Simulation summary

HSE06 predicts that BeZnTe₂ (R3m, no. 160) (+2.4% (0001) biaxial strain, out-of-plane dimension fixed) has a calculated lowest direct band-gap energy E_dir of 2.784 eV.

Measurements on unstrained ZnSe (wurtzite, P63mc) find a band gap of 2.8 eV (300 K, direct). PBEsol predicts that wurtzite ZnSe (P6₃mc, no. 186) ((112̄0) plane strained biaxially by +1%) has a calculated lowest direct band-gap energy E_dir of 1.157 eV.

PBEsol gives Ca₂HgO₃ (R3̄m, no. 166) a calculated lowest direct band-gap energy E_dir of 2.682 eV.

B3LYP+SOC gives Cd₂Sn₂AsP₂Sb (C2, no. 5) a calculated lowest direct band-gap energy E_dir of 0.438 eV.

MS2 predicts that Sr₃OSe₂ (P3̄m1, no. 164) has a calculated lowest direct band-gap energy E_dir of 2.910 eV.

DD-RSH-CAM predicts that Cs₂SrPb₂Se₄ (C2/m, no. 12) ((001) plane strained biaxially by -1.5%) has a calculated lowest direct band-gap energy E_dir of 2.100 eV.

LDA gives Li2SiTeO6 (R3) a calculated lowest direct band-gap energy E_dir of 3.823 eV.

DD-r²SCANH gives ordered AlP₀.₄As₀.₆ (I4̄m2, no. 119) a calculated lowest direct band-gap energy E_dir of 2.509 eV.

HSE06+D3(BJ) predicts that Ga4Al4TeSe7 (P3m1) (+1% uniaxial strain along [11-20]) has a calculated lowest direct band-gap energy E_dir of 1.825 eV, a total energy per atom referenced to zero strain of 0.698 meV per atom and a uniaxial stress σ (positive in tension) of 0.910 GPa.

Experiment gives unstrained Na3Sb (α, P63/mmc) a band gap of 1.1 eV. revM06 gives cubic Na3Sb (Fm-3m) (+0.5% uniaxial strain along [001]) a calculated lowest direct band-gap energy E_dir of 2.668 eV, a total energy per atom referenced to zero strain of -0.010 meV per atom and a uniaxial stress σ (positive in tension) of 0.056 GPa.

DD-r²SCANH gives RbMgTeI (P3m1, no. 156) a calculated lowest direct band-gap energy E_dir of 4.241 eV.

B1WC gives Ba₃Zr₂PbO₉ (P3̄m1, no. 164) a calculated lowest direct band-gap energy E_dir of 4.540 eV.

MS0 gives Cu₂MgTiS₂Se₂ (Fmm2, no. 42) a calculated lowest direct band-gap energy E_dir of 0.927 eV.

evGW0@r²SCAN gives SnSiO₃ (R3̄, no. 148) (lattice fixed to that of ZnSiO₃) (remark: doubtful: a control may not isolate what it is meant to, or may not be quite as described) a calculated lowest direct band-gap energy E_dir of 1.852 eV.

PBEsol predicts that SnSi5C6 (P3m1) (-0.8% biaxial strain in the (0001) plane) has a calculated lowest direct band-gap energy E_dir of 2.303 eV.

HSE06 predicts that Cd4STe3 (R3m) has a calculated lowest direct band-gap energy E_dir of 1.062 eV.

HLE16 gives BeZn₂CdSeTe₃ (Pm, no. 6) (under 4 GPa pressure) a calculated lowest direct band-gap energy E_dir of 2.050 eV.

HSE06 predicts that MgCd2HgS4 (Pm) (+1.2% uniaxial strain along [001]) has a calculated lowest direct band-gap energy E_dir of 2.095 eV.

B3PW91 predicts that Lu2Te3 (P21/m) has a calculated lowest direct band-gap energy E_dir of 1.855 eV.

PBEsol predicts that RbK₄CuO₂S (P4/mmm, no. 123) has a calculated lowest direct band-gap energy E_dir of 1.235 eV.

HSE06 gives SnCd4Se5 (I-4) a calculated lowest direct band-gap energy E_dir of 2.126 eV.

WC predicts that LiScNiSi (F4̄3m, no. 216) (+2.4% (001) biaxial strain, out-of-plane dimension fixed) has a calculated lowest direct band-gap energy E_dir of 1.015 eV.

B1WC gives CdMgAsO₄F (C2/c, no. 15) a calculated lowest direct band-gap energy E_dir of 4.121 eV.

HSE06 predicts that ScSbO₄ (Cmmm, no. 65) has a calculated lowest direct band-gap energy E_dir of 3.407 eV.

M05-2X predicts that Ca₄AsBiO (I4mm, no. 107) has a calculated lowest direct band-gap energy E_dir of 4.636 eV.

HSE06 predicts that SrZnC₂O₆ (R3̄, no. 148) has a calculated lowest direct band-gap energy E_dir of 6.728 eV.

vdW-DF-cx gives ScInAl₂N₄ (C2/m, no. 12) a calculated lowest direct band-gap energy E_dir of 2.068 eV.

r2SCAN predicts that BaYSe2F (P4/mmm) (-3% biaxial strain in the (001) plane, other dimensions held) has a calculated lowest direct band-gap energy E_dir of 2.200 eV.

rVV10 gives Bi₄Sb₂S₃ (P3̄m1, no. 164) a calculated lowest direct band-gap energy E_dir of 0.574 eV.

HSE06 predicts that Na₅NCl₂ (R3̄m, no. 166) has a calculated lowest direct band-gap energy E_dir of 0.544 eV.

HSE06 gives Li2GeMoN4 (I-4) (+1% biaxial strain in the (001) plane) a calculated lowest direct band-gap energy E_dir of 2.896 eV, a total energy per atom referenced to zero strain of 0.773 meV per atom and an average in-plane stress (tensile positive) of 1.045 GPa.

AM05 gives La3BiO3 (C2/m) a calculated lowest direct band-gap energy E_dir of 0.665 eV.